DFT-LDA run on CuAs₂ [#58] finished: heat of formation = 0.1 eV per atom
rigid-ion Morse (force field) run on SrFe2ZrO6 [Imm2], +0.5% biaxial strain in the (001) plane finished: strain energy per atom = 0.460 meV per atom, avg. in-plane stress (+ = tension) = 1.278 GPa
r2SCAN meta-GGA run on ordered Mg₀.₅Zn₀.₅S₀.₇₅Se₀.₂₅ [#156] finished: mean atomic volume = 22 Å^3/atom
DFT (PBEsol) run on Ag₂Cd [#139] finished: theoretical density = 10.29 g/cm^3, lattice parameter a = 3.354 Å, unit-cell edge length c = 9.413 Å, avg. NN distance at the Ag site (10 neighbors) = 2.901 Å
DFT (PBE) run on rutile titanium(IV) oxide [#136], -0.5% biaxial strain in the (001) plane finished: calculated E_g = 1.9 eV; vs lab value: unstrained TiO2 (rutile, P42/mnm): band gap 3.05 eV (298 K)
HSE06@PBE run on L-antimony(III) oxide fluoride finished: calculated minimum direct energy gap = 4.550 eV
r2SCAN meta-GGA run on Mo₄IrPt₂Ag [#25] finished: lattice parameter a = 2.743 Å, unit cell dimension b = 4.490 Å, unit-cell edge length c = 9.923 Å, theoretical density = 14.60 g/cm^3, mean nearest-neighbour (NN) spacing = 2.740 Å, shortest Ir nearest-neighbour distance = 2.743 Å
GFN1-xTB (tight binding) run on willemite-II trisilicon tetranitride (remark: doubtful) finished: hole effective mass (harmonic mean over directions) = 2.415 m0
DFT (PBE) run on Lu₆Ni₂Ga [#71] finished: heat of formation = -0.4 eV per atom
DFT (PBEsol) run on ordered ZrTa₀.₅Nb₀.₅Si₂ [#10], +2% biaxial strain in the (100) plane finished: mean atomic volume = 18 Å^3/atom
r2SCAN meta-GGA run on ordered Cd₀.₂₅Zn₀.₇₅S₀.₂₅Se₀.₇₅ [#160], -2% uniaxial strain along [1-100] finished: hole effective mass (harmonic mean over directions) = 0.328 m0, strain energy per atom = 2.097 meV per atom, σ_uniaxial (tensile > 0) = -1.394 GPa
vdW-DF2 run on ZnSnO₂ [#99] finished: lowest zone-center optical phonon frequency (negative if imaginary) = 150.5 cm-1
rSCAN run on CuPt-ordered In₀.₅Ga₀.₅Sb finished: calculated E_g = 0.0 eV; vs lab value: In0.5Ga0.5Sb (alloy, F-43m): band gap 0.43 eV
HSEsol run on ordered Hf₀.₂₅Ti₀.₇₅O₂ [#6], +1% biaxial strain in the (001) plane finished: calculated minimum direct energy gap = 4.652 eV
WC run on PtPdNi₂ [#12], +2% uniaxial strain along [100] finished: density of states within about 0.2 eV of the Fermi energy = 1.511 states/eV per atom, mean carrier speed at the Fermi energy = 2.614 10⁵ m/s, DOS spin polarization near E_F = -70.89 %, maximum atom-resolved spin moment = 0.832 Bohr magnetons
PET-MAD-S 1.6 (machine-learned potential) run on Ge3SSe2 [P-3m1] finished: mean atomic volume = 22 Å^3/atom